Formula, Space group, Functional, Centroid of the occupied copper d states [eV]
CuLuAs2, "P4/nmm, #129", r2SCAN meta-GGA, -3.07
CuPt2Pd, "P4/mmm, #123", r2SCAN meta-GGA, -2.25
CdCuPt2, "P4/mmm, #123", r2SCAN meta-GGA, -2.25
CuPtPd2, "P42/mmc, #131", r2SCAN meta-GGA, -2.02
Pd5Cu3, Im-3m, r2SCAN meta-GGA, -1.96
CuPt2Sc, "Fm-3m, #225", r2SCAN meta-GGA, -2.44